Compound; Space group; Theory; Remark; Magnetic moment [μB per atom]
layered perovskite Nb2LaRbO7; Imma, no. 74; r²SCAN+rVV10; -; 0.00
Hg2Tm5Te2; Cmce, no. 64; r²SCAN+rVV10; 4f moments left out; 0.10
Zr3O3N2; Cmcm, no. 63; DFT (r2SCAN); -; 0.00
ZnMg2P2; P3m1, no. 156; r²SCAN+rVV10; -; 0.00
Ga3ZrY; Cmcm, no. 63; DFT (r2SCAN); -; 0.00
CaI2; P-3m1, no. 164; rev-vdW-DF2; -; 0.00
AlPtSc4; F-43m, no. 216; DFT (r2SCAN); -; 0.17
VIrO5; Pnma, no. 62; r²SCAN+U; the magnetic order is undecided; 0.00
AlGaMgS4; I-4, no. 82; DFT (r2SCAN); -; 0.00
Mg6GaO8; Fm-3m; DFT (r2SCAN); -; 0.07
Al4PdSi; R-3m, no. 166; DFT (r2SCAN); -; 0.00
Pb3Pu; Pm-3m, no. 221; DFT (r2SCAN); -; 0.00